Computed values

When W2MoN3 (Amm2) (+1% biaxial strain in the (001) plane) is calculated with DFT-r2SCAN, the theoretical band gap is 0.00 eV. When Co2CuAl (P4/mmm) is calculated with PW91 (remark: doubtful), the mean Fermi velocity is 1.939 10⁵ m/s. We ran PET-MAD-S 1.6 (machine-learned potential) on beta-trigermanium tetranitride and found that its volume is 12.3 Å³ per atom. We ran DFT (LDA) on strontium titanium tin oxide (Sr2TiSnO6) (P4/mmm) (+1.12% shear strain between [001] and [100]) (remark: doubtful) and found that its hole mass (harmonic mean over directions) is 1.098 m_e.